Calculated properties

PBEsol on r²SCAN geometries gives Al diffusing by the vacancy mechanism in tetragonal Nb₄N₃ (space group I4/mmm) (Nb sublattice, paired with V_Nb, rich limits at the elemental references or the onset of spontaneous vacancy formation, other compounds not considered) (remark: the same calculation in r2SCAN missed its lab check; diffusion in real samples may be far faster) an activation energy of diffusion with equilibrium vacancies (Nb-rich) of 5.45 eV and an activation energy of diffusion with equilibrium vacancies (N-rich) of 3.42 eV.